Calculated properties

La5Ge3 (space group P6_3/mcm) by r2SCAN0 -> spin moment of La 0.15 μB
La5Si3 (space group I4/mcm) by RPBE -> spin moment of La 0.16 μB